DFT results

Within SevenNet-0 (machine-learned potential), monoclinic HfTiSe4 [P21/m] (P21/m order with 25% unlike pairs) is found to have an energy measured from that of the P21/m ordering with an unlike-pair fraction of 50% of -4.400 meV atom⁻¹.